Calculated properties

Within r²SCAN+D3(BJ), a sheet of BiSb5SeTe8 (Cm) (2 layers) is found to have a cleavage energy of 0.30 J m-2.